{"compound": "tetragonal ScCuOS", "space_group": "P4/nmm", "method": "r²SCAN", "second-order elastic constant C13 [GPa]": 66.14, "second-order elastic constant C33 [GPa]": 151.9, "second-order elastic constant C44 [GPa]": 7.72, "Hill-averaged Poisson ratio": 0.378, "polycrystalline longitudinal sound velocity [km s⁻¹]": 5.560, "isotropic aggregate VS [km s⁻¹]": 2.461}
{"compound": "tetragonal CrPt4", "space_group": "I4/m", "method": "r²SCAN", "second-order elastic constant C13 [GPa]": 193.9, "second-order elastic constant C33 [GPa]": 302.4, "second-order elastic constant C44 [GPa]": 80.43, "maximum atom-resolved spin moment [μ_B]": 3.221, "Hill-averaged Poisson ratio": 0.362, "polycrystalline longitudinal sound velocity [km s⁻¹]": 4.216}
{"compound": "tetragonal BaHAt", "space_group": "P4/nmm", "method": "PBEsol", "second-order elastic constant C13 [GPa]": 18.39, "second-order elastic constant C33 [GPa]": 30.91, "second-order elastic constant C44 [GPa]": 18.13, "Hill-averaged Poisson ratio": 0.250, "polycrystalline longitudinal sound velocity [km s⁻¹]": 2.687, "isotropic aggregate VS [km s⁻¹]": 1.551}
{"compound": "trigonal RbGaSbH", "space_group": "P3m1", "method": "PBEsol", "second-order elastic constant C13 [GPa]": 13.39, "second-order elastic constant C33 [GPa]": 29.88, "second-order elastic constant C44 [GPa]": 15.51, "Hill-averaged Poisson ratio": 0.237, "polycrystalline longitudinal sound velocity [km s⁻¹]": 3.341, "isotropic aggregate VS [km s⁻¹]": 1.962}
{"compound": "tetragonal Fe5CoPd2Ni2", "space_group": "P4/mmm", "method": "r²SCAN", "second-order elastic constant C13 [GPa]": 155.1, "second-order elastic constant C33 [GPa]": 264.4, "second-order elastic constant C44 [GPa]": 104.1, "maximum atom-resolved spin moment [μ_B]": 3.259, "Hill-averaged Poisson ratio": 0.311}
{"compound": "CaSn2Te3", "space_group": "P-3m1", "method": "PBEsol", "second-order elastic constant C13 [GPa]": 34.45, "second-order elastic constant C33 [GPa]": 67.03, "second-order elastic constant C44 [GPa]": 41.58, "Hill-averaged Poisson ratio": 0.253, "polycrystalline longitudinal sound velocity [km s⁻¹]": 3.702, "isotropic aggregate VS [km s⁻¹]": 2.128}
{"compound": "tetragonal YCo2P2", "space_group": "P4/nmm", "method": "PBEsol", "second-order elastic constant C13 [GPa]": 139.9, "second-order elastic constant C33 [GPa]": 298.9, "second-order elastic constant C44 [GPa]": 110.7, "maximum atom-resolved spin moment [μ_B]": 0.335, "Hill-averaged Poisson ratio": 0.292, "polycrystalline longitudinal sound velocity [km s⁻¹]": 6.625}
{"compound": "hexagonal SrCuP", "space_group": "P-6m2", "method": "PBEsol", "second-order elastic constant C13 [GPa]": 34.52, "second-order elastic constant C33 [GPa]": 116.9, "second-order elastic constant C44 [GPa]": 40.23, "Hill-averaged Poisson ratio": 0.231, "polycrystalline longitudinal sound velocity [km s⁻¹]": 5.284, "isotropic aggregate VS [km s⁻¹]": 3.127}
{"compound": "tetragonal ScTiAg4", "space_group": "P4/mmm", "method": "PBEsol", "second-order elastic constant C13 [GPa]": 85.08, "second-order elastic constant C33 [GPa]": 198.8, "second-order elastic constant C44 [GPa]": 64.59, "maximum atom-resolved spin moment [μ_B]": 0.462, "Hill-averaged Poisson ratio": 0.365}
{"compound": "RaCd2P2", "space_group": "P-3m1", "method": "PBEsol", "second-order elastic constant C13 [GPa]": 32.86, "second-order elastic constant C33 [GPa]": 104.2, "second-order elastic constant C44 [GPa]": 29.60, "Hill-averaged Poisson ratio": 0.255, "polycrystalline longitudinal sound velocity [km s⁻¹]": 3.894, "isotropic aggregate VS [km s⁻¹]": 2.232}
{"compound": "tetragonal KAcCl4", "space_group": "P4/mmm", "method": "PBEsol", "second-order elastic constant C13 [GPa]": 13.61, "second-order elastic constant C33 [GPa]": 37.07, "second-order elastic constant C44 [GPa]": 8.92, "Hill-averaged Poisson ratio": 0.294}
{"compound": "rhombohedral KInCl3", "space_group": "R-3", "method": "vdW-DF-C09", "second-order elastic constant C13 [GPa]": 14.90, "second-order elastic constant C33 [GPa]": 18.41, "second-order elastic constant C44 [GPa]": 3.21, "Hill-averaged Poisson ratio": 0.416}
{"compound": "orthorhombic Co2Pt3", "space_group": "Fmmm", "method": "PBEsol", "remark": "doubtful: it relaxed to a cell whose proportions differ from the given one's by over 8%", "second-order elastic constant C13 [GPa]": 195.6, "second-order elastic constant C33 [GPa]": 357.4, "second-order elastic constant C44 [GPa]": 135.2, "maximum atom-resolved spin moment [μ_B]": 1.936, "Hill-averaged Poisson ratio": 0.300, "polycrystalline longitudinal sound velocity [km s⁻¹]": 4.899}
{"compound": "tetragonal MgAuZn2", "space_group": "I-4m2", "method": "PBEsol", "second-order elastic constant C13 [GPa]": 84.45, "second-order elastic constant C33 [GPa]": 115.2, "second-order elastic constant C44 [GPa]": 42.10, "Hill-averaged Poisson ratio": 0.370, "polycrystalline longitudinal sound velocity [km s⁻¹]": 3.713, "isotropic aggregate VS [km s⁻¹]": 1.689}
{"compound": "tetragonal MgRuGa", "space_group": "I4mm", "method": "PBEsol", "second-order elastic constant C13 [GPa]": 61.04, "second-order elastic constant C33 [GPa]": 99.04, "second-order elastic constant C44 [GPa]": 76.23, "Hill-averaged Poisson ratio": 0.232, "polycrystalline longitudinal sound velocity [km s⁻¹]": 4.991, "isotropic aggregate VS [km s⁻¹]": 2.949}
{"compound": "trigonal FeCo8Ni3", "space_group": "P-31m", "method": "PBEsol", "second-order elastic constant C13 [GPa]": 129.6, "second-order elastic constant C33 [GPa]": 443.1, "second-order elastic constant C44 [GPa]": 94.30, "maximum atom-resolved spin moment [μ_B]": 2.421, "Hill-averaged Poisson ratio": 0.295, "polycrystalline longitudinal sound velocity [km s⁻¹]": 6.422}
{"compound": "trigonal TaAlN2", "space_group": "P3m1", "method": "r²SCAN", "second-order elastic constant C13 [GPa]": 205.8, "second-order elastic constant C33 [GPa]": 415.0, "second-order elastic constant C44 [GPa]": 56.02, "Hill-averaged Poisson ratio": 0.338, "polycrystalline longitudinal sound velocity [km s⁻¹]": 6.146, "isotropic aggregate VS [km s⁻¹]": 3.041}
{"compound": "rhombohedral LaTi2Zn9", "space_group": "R-3m", "method": "PBEsol", "second-order elastic constant C13 [GPa]": 65.10, "second-order elastic constant C33 [GPa]": 170.4, "second-order elastic constant C44 [GPa]": 61.40, "maximum atom-resolved spin moment [μ_B]": 0.850, "Hill-averaged Poisson ratio": 0.260}
{"compound": "tetragonal HfTiCu", "space_group": "I4mm", "method": "PBEsol", "second-order elastic constant C13 [GPa]": 109.4, "second-order elastic constant C33 [GPa]": 178.1, "second-order elastic constant C44 [GPa]": 79.11, "Hill-averaged Poisson ratio": 0.306, "polycrystalline longitudinal sound velocity [km s⁻¹]": 4.662, "isotropic aggregate VS [km s⁻¹]": 2.465}
{"compound": "tetragonal La3Fe2B2N3", "space_group": "I4/mmm", "method": "PBEsol", "second-order elastic constant C13 [GPa]": 97.48, "second-order elastic constant C33 [GPa]": 231.3, "second-order elastic constant C44 [GPa]": 68.11, "maximum atom-resolved spin moment [μ_B]": 1.393, "Hill-averaged Poisson ratio": 0.321}
{"compound": "rhombohedral BeCd2ZnS4", "space_group": "R3m", "method": "PBEsol", "second-order elastic constant C13 [GPa]": 49.37, "second-order elastic constant C33 [GPa]": 145.8, "second-order elastic constant C44 [GPa]": 20.41, "Hill-averaged Poisson ratio": 0.346, "polycrystalline longitudinal sound velocity [km s⁻¹]": 4.843, "isotropic aggregate VS [km s⁻¹]": 2.352}
{"compound": "Na3CrO4", "space_group": "I-42m", "method": "PBEsol", "second-order elastic constant C13 [GPa]": 43.57, "second-order elastic constant C33 [GPa]": 56.56, "second-order elastic constant C44 [GPa]": 26.33, "maximum atom-resolved spin moment [μ_B]": 0.781, "Hill-averaged Poisson ratio": 0.340, "polycrystalline longitudinal sound velocity [km s⁻¹]": 5.297}
{"compound": "rhombohedral KSrBr3", "space_group": "R-3", "method": "PBEsol", "second-order elastic constant C13 [GPa]": 11.51, "second-order elastic constant C33 [GPa]": 16.33, "second-order elastic constant C44 [GPa]": 5.40, "Hill-averaged Poisson ratio": 0.362}
{"compound": "rhombohedral Sr2NiGe", "space_group": "R3m", "method": "PBEsol", "second-order elastic constant C13 [GPa]": 7.34, "second-order elastic constant C33 [GPa]": 33.97, "second-order elastic constant C44 [GPa]": 3.76, "Hill-averaged Poisson ratio": 0.315}
{"compound": "tetragonal YRhAu2", "space_group": "I-4m2", "method": "PBEsol", "second-order elastic constant C13 [GPa]": 122.3, "second-order elastic constant C33 [GPa]": 205.0, "second-order elastic constant C44 [GPa]": 68.32, "Hill-averaged Poisson ratio": 0.334, "polycrystalline longitudinal sound velocity [km s⁻¹]": 4.029, "isotropic aggregate VS [km s⁻¹]": 2.014}
{"compound": "tetragonal Fe2CrCSn", "space_group": "P4/mmm", "method": "PBEsol", "second-order elastic constant C13 [GPa]": 113.4, "second-order elastic constant C33 [GPa]": 485.4, "second-order elastic constant C44 [GPa]": 99.04, "maximum atom-resolved spin moment [μ_B]": 1.065, "Hill-averaged Poisson ratio": 0.258}
{"compound": "rhombohedral Sc2GeS", "space_group": "R-3m", "method": "PBEsol", "second-order elastic constant C13 [GPa]": 67.90, "second-order elastic constant C33 [GPa]": 148.0, "second-order elastic constant C44 [GPa]": 77.89, "Hill-averaged Poisson ratio": 0.299, "polycrystalline longitudinal sound velocity [km s⁻¹]": 5.799, "isotropic aggregate VS [km s⁻¹]": 3.107}
{"compound": "Mg2CdZn2Te5", "space_group": "I-4m2", "method": "PBEsol", "second-order elastic constant C13 [GPa]": 35.38, "second-order elastic constant C33 [GPa]": 57.06, "second-order elastic constant C44 [GPa]": 20.32, "Hill-averaged Poisson ratio": 0.334, "polycrystalline longitudinal sound velocity [km s⁻¹]": 3.576, "isotropic aggregate VS [km s⁻¹]": 1.785}
{"compound": "MoMnGaC", "space_group": "P-3m1", "method": "PBEsol", "second-order elastic constant C13 [GPa]": 164.4, "second-order elastic constant C33 [GPa]": 316.1, "second-order elastic constant C44 [GPa]": 123.2, "maximum atom-resolved spin moment [μ_B]": 2.010, "Hill-averaged Poisson ratio": 0.274, "polycrystalline longitudinal sound velocity [km s⁻¹]": 6.322}
{"compound": "trigonal MgZn3Se3Te", "space_group": "P3m1", "method": "PBEsol", "second-order elastic constant C13 [GPa]": 34.24, "second-order elastic constant C33 [GPa]": 102.2, "second-order elastic constant C44 [GPa]": 17.85, "Hill-averaged Poisson ratio": 0.324, "polycrystalline longitudinal sound velocity [km s⁻¹]": 4.149, "isotropic aggregate VS [km s⁻¹]": 2.118}
{"compound": "trigonal CsScHgF6", "space_group": "P312", "method": "PBEsol", "second-order elastic constant C13 [GPa]": 16.17, "second-order elastic constant C33 [GPa]": 23.15, "second-order elastic constant C44 [GPa]": 9.03, "Hill-averaged Poisson ratio": 0.357}
{"compound": "Sr3Al2O6", "space_group": "I4/mmm", "method": "PBEsol", "second-order elastic constant C13 [GPa]": 62.62, "second-order elastic constant C33 [GPa]": 236.2, "second-order elastic constant C44 [GPa]": 70.73, "Hill-averaged Poisson ratio": 0.263, "polycrystalline longitudinal sound velocity [km s⁻¹]": 6.843, "isotropic aggregate VS [km s⁻¹]": 3.883}